DFT results

B2 PuSe, neutral Pu vacancy, in the selenium-rich limit, using a cell of 32 atoms by DFT-PBEsol → defect formation energy -1.83 eV
PNF<sub>2</sub> in Cmc2<sub>1</sub>, No. 36 by rVV10 → shear modulus (Hill average) 8.10 GPa, Young's modulus (Hill average) 21.02 GPa, Poisson's ratio (Hill average) 0.297
Mg<sub>3</sub>Sc<sub>2</sub>Ru in P4/mmm, No. 123 by HSE12s → density of states within about 0.4 eV of the Fermi level 0.351 states/eV per atom
Sr<sub>2</sub>Pt<sub>4</sub>Al<sub>3</sub>Si in C222, No. 21, Pb substituting for Al (4-fold site), 1 out of 9 by hybrid DFT (HSE06) → density of states within about 0.4 eV of the Fermi level 0.357 states/eV per atom
Zr<sub>4</sub>N<sub>5</sub>(100) surface in I4/m, No. 87, 7.2 Å thick layer by DFT (r2SCAN) → work function 2.00 eV
Fe4PtNi3 in R3m, (11-20) surface, 5.1 Å film by DFT-PBEsol (remark: doubtful: the cells may differ in a second way, such as a distortion that only some of them made, so their differences needn't come from the stated change) → largest spin moment on one atom 3.003 μB
LaSc<sub>2</sub>Zn in P4/mmm, No. 123, Zr substituting for Sc, 1 out of 16 by DFT (r2SCAN) → density of states within about 0.4 eV of the Fermi level 1.113 states/eV per atom
MgY<sub>2</sub>Sn<sub>9</sub> in P4/mmm, No. 123 by DFT (r2SCAN) → lattice constant a 4.668 Å, lattice constant c 14.18 Å
RbAu<sub>3</sub>Si(11-20) surface in R3m, No. 160, 10.2 Å thick layer by TASK → calculated smallest direct gap 0.381 eV
CaLaNi4Ge2 in P-6m2, (11-20) surface, 10.2 Å film by DFT-PBEsol → work function 3.76 eV
Y<sub>5</sub>SnSe<sub>4</sub> in I4/m, No. 87, I substituting for Se, 1 out of 12 by hybrid DFT (HSE06) → density of states within about 0.4 eV of the Fermi level 0.364 states/eV per atom
Hf<sub>4</sub>ZrRh(110) surface in P4/mmm, No. 123, 9.1 Å thick layer by rMS-RPBEl → work function 3.75 eV
Ti<sub>2</sub>Pd<sub>2</sub>GaSb(110) surface in I-42d, No. 122, 6.4 Å thick layer by DFT (LDA) → work function 4.15 eV
InAlS<sub>3</sub> in Cmc2<sub>1</sub>, No. 36, 2D form, 3 layers thick by HSE06+D3 → ionization energy 7.55 eV
ordered GeS<sub>0.5</sub>Te<sub>0.5</sub>(010) surface in P2<sub>1</sub>/m, No. 11, 6.0 Å thick layer by DFT (LDA) → calculated band gap 0.86 eV
La2S3 in C2/m, (010) surface, 12.6 Å film by HISS → calculated band gap 3.57 eV; vs expt.: bulk La2S3 (phase not stated): band gap = 2.7 eV
Ta<sub>4</sub>V<sub>4</sub>Pd in Cm, No. 8 by vdW-DF2 → density of states within about 0.4 eV of the Fermi level 1.058 states/eV per atom
RbTlI<sub>2</sub>(10-10) surface in R-3m, No. 166, 7.2 Å thick layer by DFT (r2SCAN) → mean distance to the nearest neighbour 3.385 Å, distance between the film's outermost nuclei 7.090 Å, shortest distance between two atoms 3.167 Å
inverse perovskite Ti<sub>3</sub>InN, Sn substituting for Ti, 16.7% Sn-doped by r2SCAN+rVV10 → calculated gap between filled and empty levels 0.000 eV
HfZr<sub>2</sub>Zn<sub>3</sub>(110) surface in P4/mmm, No. 123, 7.0 Å thick layer by DFT-PBEsol → calculated band gap 0.00 eV
Cd<sub>2</sub>SnSiO<sub>6</sub> in R3, No. 146, neutral Cd-on-Sn antisite defect, 40-atom cell, chemical potentials of the pure elements by SevenNet-0 (machine-learned potential) → defect formation energy 4.43 eV
NbWMoCu in F-43m, No. 216, Co substituting for Cu, 1 out of 8 by DFT (r2SCAN) → substitution energy -0.65 eV
MgGa<sub>3</sub> in Pm-3m, No. 221 by DFT-PBEsol → energy of formation -0.10 eV/atom
InAl<sub>4</sub>As<sub>2</sub>Sb<sub>3</sub> in Cm, No. 8 by DFT (r2SCAN) → onset of strong absorption (10 per μm) 2.328 eV, reflectance at 589 nm 34.58 %, refractive index at 589 nm 3.835, extinction coefficient at 589 nm 0.271, refractive index at 193 nm 0.993, extinction coefficient at 193 nm 2.384
Y<sub>6</sub>Zn<sub>3</sub>Si<sub>2</sub>Ge in C2/m, No. 12 by DFT (r2SCAN) → bulk modulus 73 GPa
Y3ScAg2 in P4/mmm, (101) surface, 13.6 Å film by DFT (r2SCAN) → density of states within about 0.2 eV of the Fermi level 1.078 states/eV per atom
Mg4GaSn5 in P4/mmm by DFT-PBEsol → bulk modulus 50 GPa
Pt<sub>5</sub>ZnAs in P4/mmm, No. 123, Al substituting for As, 1 out of 4 by MACE-MPA-0 (machine-learned potential) → substitution energy -1.25 eV
La<sub>2</sub>Pt<sub>4</sub>Ga<sub>3</sub>Si in P-4m2, No. 115, neutral Si-on-Ga antisite defect (4-fold site), supercell of 30 atoms by DFT-PBEsol → density of states within about 0.4 eV of the Fermi level 0.548 states/eV per atom
AgBO<sub>2</sub>(001) surface in C2/c, No. 15, 9.5 Å thick layer by r2SCAN+rVV10 (remark: doubtful: it includes the strain energy of another functional's geometry) → surface energy 0.82 J/m2
Zr<sub>2</sub>TiGeO<sub>8</sub> in Imm2, No. 44 by hybrid DFT (HSE06) → volume 11.3 Å³/atom
Y<sub>2</sub>RhSn(100) surface in P2<sub>1</sub>/m, No. 11, 5.8 Å thick layer by DFT (LDA) (remark: doubtful: it includes the strain energy of another functional's geometry) → surface energy 1.12 J/m2